DFT results

[GGA-PBEsol] rhombohedral Bi (space group R-3m), (0001) surface, 15.5 Å film (remark: doubtful): density of states within about 0.2 eV of the Fermi level = 0.135 states/eV per atom
[GGA-PBEsol] orthorhombic TiNbO4 (space group Cmmm), (100) surface plane, 6.6 Å film: density of states within about 0.2 eV of the Fermi level = 0.453 states/eV per atom
[DFT-LDA] orthorhombic MoReS3Se (space group Pmn21), nanosheet, 1 layer: density of states within about 0.2 eV of the Fermi level = 0.511 states/eV per atom
[revPBE] TaN, (10-10) film, about 8 Å thick, with Ru for the outermost Ta: density of states within about 0.2 eV of the Fermi level = 0.450 states/eV per atom
[r²SCAN] ε-Ag3Sn, (100) surface plane, 4.8 Å film: density of states within about 0.2 eV of the Fermi level = 0.434 states/eV per atom
[GGA-PBE] trigonal SiWN2 (space group P3m1): density of states within about 0.2 eV of the Fermi level = 0.090 states/eV per atom
[r²SCAN] IrPtSi2, thin (100)-oriented layer, about 7 Å thick (on the ordered crystal's own axes): density of states within about 0.2 eV of the Fermi level = 0.434 states/eV per atom
[PBE+D3(BJ)] rhombohedral CdSnS3 (space group R3m), nanosheet, 1 layer: density of states within about 0.2 eV of the Fermi level = 0.337 states/eV per atom
[GGA-PBE] MnO, thin (001)-oriented layer, about 11 Å thick (remark: not the ground state): density of states within about 0.2 eV of the Fermi level = 0.336 states/eV per atom, spin polarisation near the Fermi level = 37.47 %, largest spin moment on one atom = 4.402 μB
[GGA-PBEsol] Ta, thin (110)-oriented layer, about 14 Å thick, with Mo for the outermost Ta: density of states within about 0.2 eV of the Fermi level = 1.177 states/eV per atom
[GGA-PBEsol] hexagonal HfMoN2 (space group P-6m2), (11-20) surface plane, 7.3 Å film: density of states within about 0.2 eV of the Fermi level = 0.560 states/eV per atom
[r²SCAN] lautite (CuAsS), (010) surface plane, 7.5 Å film: density of states within about 0.2 eV of the Fermi level = 0.286 states/eV per atom
[GGA-PBEsol] orthorhombic Ba2BiSb2 (space group Immm), (001) surface plane, 15.0 Å film: density of states within about 0.2 eV of the Fermi level = 0.498 states/eV per atom
[PBE+rVV10L] LaIrGe3 (space group I4mm): density of states within about 0.2 eV of the Fermi level = 0.314 states/eV per atom
[r²SCAN+rVV10] 3R-TaSe2 (space group R3m), nanosheet, 1 layer: density of states within about 0.2 eV of the Fermi level = 0.767 states/eV per atom
[GGA-PBEsol] tetragonal MoGeSi (space group I4mm): density of states within about 0.2 eV of the Fermi level = 0.125 states/eV per atom, shear modulus (Hill average) = 167.6 GPa, Young's modulus (Hill average) = 392.5 GPa, elastic constant C11 = 378.1 GPa, elastic constant C12 = 113.8 GPa, elastic constant C13 = 93.66 GPa
[RPBE] TaNbCN (space group R3m): density of states within about 0.2 eV of the Fermi level = 0.295 states/eV per atom, mean Fermi velocity = 7.882 10⁵ m/s
[DFT-LDA] Mg3Au, thin (0001)-oriented layer, about 8 Å thick: density of states within about 0.2 eV of the Fermi level = 0.425 states/eV per atom
[RPBE] tetragonal Mn2Sb (space group P4/nmm), (100) surface plane, 7.7 Å film (remark: not the ground state): density of states within about 0.2 eV of the Fermi level = 0.903 states/eV per atom, spin polarisation near the Fermi level = -13.98 %, largest spin moment on one atom = 3.591 μB
[GGA-PBE] Mg3Cd (space group Pm-3m), (111) surface, 12.5 Å film (remark: doubtful): density of states within about 0.2 eV of the Fermi level = 0.449 states/eV per atom
[r²SCAN] rhombohedral TlIn (space group R-3m), (11-20) surface plane, 5.2 Å film: density of states within about 0.2 eV of the Fermi level = 0.554 states/eV per atom
[LDA (VWN)] CdI2-type PtSe2: density of states within about 0.2 eV of the Fermi level = 0.259 states/eV per atom, mean Fermi velocity = 4.698 10⁵ m/s
[GGA-PBE] hexagonal WSiC2 (space group P63mc), (10-10) surface plane, 10.8 Å film: density of states within about 0.2 eV of the Fermi level = 0.305 states/eV per atom
[PBE+D3(BJ)] HfZrSe2Te2 (space group Pm): density of states within about 0.2 eV of the Fermi level = 0.211 states/eV per atom